Computed values

The (110) facet of ordered Hf₀.₅Zr₀.₅N [P4/mmm] (11.3 Å thick film) was studied in DFT (PBEsol), where its density of states within about 0.2 eV of the Fermi level equals 0.314 states/eV per atom.
Within optB88-vdW, an aluminum-for-germanium substitution in TaGe₂ [P3₂12] (1/18 substitution) is found to have a density of states within about 0.4 eV of the Fermi level of 0.314 states/eV per atom.